DFT results

## Al-terminated RuAl(100) slab with P substituted at one Al site 2.8 Å below the surface
RPBE on rescaled rev-vdW-DF2 geometries results
remark: the same calculation in rev-vdW-DF2 missed its lab check on pure metals
substitution energy (P taken from gaseous PH3 minus 3/2 H2, Al returned to solid Al): 0.47 eV
segregation energy (from the like site 5.8 Å deep, negative if this site is favored): 0.39 eV

## substitutional W at the Mo site 2.3 Å below the Mo/Si-terminated (110) surface of tetragonal MoSi2
rev-vdW-DF2 results
remark: this method missed its lab check on pure metals
substitution energy (W taken from solid W, Mo returned to solid Mo): 0.46 eV
segregation energy (from the like site 4.6 Å deep, negative if this site is favored): 0.02 eV

## P substituting for one Si atom in the top layer of the Ni/Si-terminated NiSi(010) surface, cell edges b₀ < a₀ < c₀
r2SCAN+rVV10 on rescaled rev-vdW-DF2 geometries results
remark: the same calculation in rev-vdW-DF2 missed its lab check on pure metals; run without spin, though it may be magnetic
substitution energy (P taken from gaseous PH3 minus 3/2 H2, Si returned to solid Si): -0.66 eV
segregation energy (from the like site 5.0 Å deep, negative if this site is favored): -0.59 eV

## P in place of one Ru atom 0.7 Å below the Ru(10-10) surface, P relaxes off the site
RPBE on rescaled rev-vdW-DF2 geometries results
remark: the same calculation in rev-vdW-DF2 missed its lab check on pure metals
substitution energy (P taken from gaseous PH3 minus 3/2 H2, Ru returned to solid Ru): -1.05 eV
segregation energy (from the like site 4.6 Å deep, negative if this site is favored): -1.80 eV

## Si-terminated CoSi2(111) slab with Ag substituted at one Si site 6.1 Å below the surface
r2SCAN+rVV10 on rescaled rev-vdW-DF2 geometries results
remark: the same calculation in rev-vdW-DF2 missed its lab check on pure metals; the thin clean slab is slightly more stable with its upper planes slid
substitution energy (Ag taken from solid Ag, Si returned to solid Si): 2.55 eV

## N-substituted Rh(110) (one host atom replaced in the top layer), N moves off-site on relaxation
rev-vdW-DF2 results
remark: this method missed its lab check on pure metals; metastable, as the impurity lies lower away from the site
substitution energy (N taken from gaseous NH3 minus 3/2 H2, Rh returned to solid Rh): 1.29 eV
segregation energy (from the like site 5.2 Å deep, negative if this site is favored): -2.11 eV

## Al-terminated Al3Ti(110) slab with Ru substituted at one Al site 1.1 Å below the surface
r2SCAN+rVV10 on rescaled rev-vdW-DF2 geometries results
remark: the same calculation in rev-vdW-DF2 missed its lab check on pure metals
substitution energy (Ru taken from solid Ru, Al returned to solid Al): 0.00 eV
segregation energy (from the like site 4.0 Å deep, negative if this site is favored): -0.82 eV

## substitutional Ru at a site 3.7 Å below the Cu(110) surface
r2SCAN+rVV10 on rescaled rev-vdW-DF2 geometries results
remark: the same calculation in rev-vdW-DF2 missed its lab check on pure metals
substitution energy (Ru taken from solid Ru, Cu returned to solid Cu): 0.96 eV

## substitutional Ga at a site 3.0 Å below the Mo(100) surface
RPBE on rescaled rev-vdW-DF2 geometries results
remark: the same calculation in rev-vdW-DF2 missed its lab check on pure metals
substitution energy (Ga taken from gaseous GaH3 minus 3/2 H2, Mo returned to solid Mo): -1.31 eV

## Si-terminated NiSi2(111) slab with Cu substituted at one Si site 4.6 Å below the surface
rev-vdW-DF2 results
remark: this method missed its lab check on pure metals
substitution energy (Cu taken from solid Cu, Si returned to solid Si): -0.24 eV

## Cl in place of one Si atom in the top plane of the Si-terminated MnP-type RhSi(011) surface, b < a < c setting, Cl relaxes off-site
r2SCAN+rVV10 on rescaled rev-vdW-DF2 geometries results
remark: the same calculation in rev-vdW-DF2 missed its lab check on pure metals; metastable, as the impurity lies lower away from the site
substitution energy (Cl taken from gaseous HCl minus ½ H2, Si returned to solid Si): 0.94 eV
segregation energy (from the like site 4.2 Å deep, negative if this site is favored): -2.62 eV

## C in place of one Si atom 2.8 Å below the Si/Ti-terminated C54-TiSi2(131) surface, axes a < b < c, C relaxes off the site
r2SCAN+rVV10 on rescaled rev-vdW-DF2 geometries results
remark: the same calculation in rev-vdW-DF2 missed its lab check on pure metals
substitution energy (C taken from gaseous CH4 minus 2 H2, Si returned to solid Si): 3.87 eV
segregation energy (from the like site 4.6 Å deep, negative if this site is favored): -0.38 eV

## P-substituted Ti(0001) (one host atom replaced in the top layer)
r2SCAN+rVV10 on rescaled rev-vdW-DF2 geometries results
remark: the same calculation in rev-vdW-DF2 missed its lab check on pure metals; magnetic, but relaxed without spin
substitution energy (P taken from gaseous PH3 minus 3/2 H2, Ti returned to solid Ti): -3.27 eV
segregation energy (from the like site 4.5 Å deep, negative if this site is favored): -0.97 eV

## Al substituting for one Ir atom 0.7 Å beneath the stepped Ir(211) surface
rev-vdW-DF2 results
remark: this method missed its lab check on pure metals
substitution energy (Al taken from solid Al, Ir returned to solid Ir): -2.09 eV
segregation energy (from the like site 4.6 Å deep, negative if this site is favored): -0.82 eV

## Co-substituted Al(111) (one host atom replaced in the top layer)
r2SCAN+rVV10 on rescaled rev-vdW-DF2 geometries results
remark: the same calculation in rev-vdW-DF2 missed its lab check on pure metals; a lower magnetic state may have been missed
substitution energy (Co taken from ferromagnetic solid Co, Al returned to solid Al): -0.07 eV

## substitutional C at a top-layer Al site of the Al/Ni-terminated NiAl(110) surface, C moves off-site on relaxation
RPBE on rescaled rev-vdW-DF2 geometries results
remark: the same calculation in rev-vdW-DF2 missed its lab check on pure metals
substitution energy (C taken from gaseous CH4 minus 2 H2, Al returned to solid Al): 4.79 eV

## one magnesium atom incorporated on the tantalum sublattice of TaSi2 at 4.2 Å below the silicon-terminated (10-12) face
r2SCAN+rVV10 on rescaled rev-vdW-DF2 geometries results
remark: the same calculation in rev-vdW-DF2 missed its lab check on pure metals
substitution energy (Mg taken from solid Mg, Ta returned to solid Ta): 3.05 eV

## Si-terminated ZrSi2(021) slab with W substituted at one Si site 5.6 Å below the surface, axes c < a < b, W relaxes off the site
BEEF-vdW on rescaled rev-vdW-DF2 geometries results
remark: the same calculation in rev-vdW-DF2 missed its lab check on pure metals
substitution energy (W taken from solid W, Si returned to solid Si): 2.47 eV

## I in place of one Ru atom 4.2 Å below the Ru/Si-terminated CsCl-type RuSi(110) surface
RPBE on rescaled rev-vdW-DF2 geometries results
remark: the same calculation in rev-vdW-DF2 missed its lab check on pure metals
substitution energy (I taken from gaseous HI minus ½ H2, Ru returned to solid Ru): 7.89 eV

## substitutional Ge at the Al site 2.2 Å below the Al/Ir-terminated IrAl(110) surface
rev-vdW-DF2 results
remark: this method missed its lab check on pure metals
substitution energy (Ge taken from solid Ge, Al returned to solid Al): 1.71 eV
segregation energy (from the like site 4.4 Å deep, negative if this site is favored): -0.39 eV

## O in place of one Si atom 3.0 Å below the Co/Si-terminated CoSi(100) surface, O relaxes off the site
BEEF-vdW on rescaled rev-vdW-DF2 geometries results
remark: the same calculation in rev-vdW-DF2 missed its lab check on pure metals; the clean slab may be magnetic
substitution energy (O taken from gaseous H2O minus H2, Si returned to solid Si): 3.66 eV

## substitutional As at a site 2.3 Å below the Pt(111) surface
rev-vdW-DF2 results
remark: this method missed its lab check on pure metals
substitution energy (As taken from gaseous AsH3 minus 3/2 H2, Pt returned to solid Pt): -1.29 eV
segregation energy (from the like site 4.6 Å deep, negative if this site is favored): -0.39 eV

## one ruthenium atom incorporated on the molybdenum sublattice of Mo3Si at 1.5 Å below the silicon-terminated (110) face
rev-vdW-DF2 results
remark: this method missed its lab check on pure metals
substitution energy (Ru taken from solid Ru, Mo returned to solid Mo): 0.32 eV
segregation energy (from the like site 4.1 Å deep, negative if this site is favored): -0.16 eV

## substitutional F at the Al site 2.5 Å below the Al/Sc-terminated Al3Sc(111) surface, F moves off-site on relaxation
r2SCAN+rVV10 on rescaled rev-vdW-DF2 geometries results
remark: the same calculation in rev-vdW-DF2 missed its lab check on pure metals
substitution energy (F taken from gaseous HF minus ½ H2, Al returned to solid Al): 0.70 eV
segregation energy (from the like site 4.9 Å deep, negative if this site is favored): -0.23 eV